First-principles data

compound & system & functional & remark & result \\
\hline
the reaction CO2* → CO* + O* on Ru(0001) precovered with 11.8 O per nm² & 1.02 nm² cell & optB88-vdW//rev-vdW-DF2 & the same calculation in rev-vdW-DF2 missed its lab check on clean surfaces' barriers & energy barrier for the surface reaction from the adsorbed initial state 1.44 eV; E_a,rev (from separately adsorbed products) 1.47 eV; E_TS relative to the gas-phase reactant 1.15 eV \\
the reaction HCOOH* → CHOH* + O* on Mo(110) precovered with 6.2 O per nm² & 1.12 nm² cell & r2SCAN+rVV10//rev-vdW-DF2 & the same calculation in rev-vdW-DF2 missed its lab check on clean surfaces' barriers; the layer rearranges into a higher form than its reference, and a lower one may exist; the barrier may be too high, as the path starts above the reactants' lowest state & energy barrier for the surface reaction from the adsorbed initial state 0.39 eV \\